First-principles data

Compound & Space group & System & experiment & Functional & Result \\
\hline
GeSi4 & Cm & +1% biaxial strain in the (100) plane, other dimensions held & - & Tersoff (force field) & energy relative to the unstrained structure 2.866 meV atom⁻¹; average of the two in-plane principal stresses (tension taken as positive) 2.184 GPa \\
SiSSe & P3m1 & on the lattice of GeSSe & - & optB88-vdW & compression modulus 27 GPa \\
ordered RbBr$_{0.75}$Cl$_{0.25}$ & Pm$\bar{3}$m, cubic & - & - & PBE & compression modulus 12 GPa \\
zinc-blende Si$_{0.5}$Ge$_{0.5}$ & - & - & Si0.5Ge0.5 (alloy, amorphous): optical gap 1.45 eV (film, hydrogenated a-Si,Ge:H, about 50 at.% Ge, glow discharge, Tauc plot) & GFN1-xTB (tight binding) & calculated bandgap 0.34 eV \\